Simulation summary

Calculations on Rb2O6IBr (R3m) (+1% biaxial strain in the (10-10) plane) with DFT-PBEsol yield an elastic strain energy of 0.469 meV/atom and a mean in-plane normal stress in the tension-positive convention of 0.395 GPa.

Calculations on Zr2PdPtGeSi (Pmm2, #25) with PET-OMat-S (machine-learned potential) yield a formation enthalpy of -0.9 eV/atom.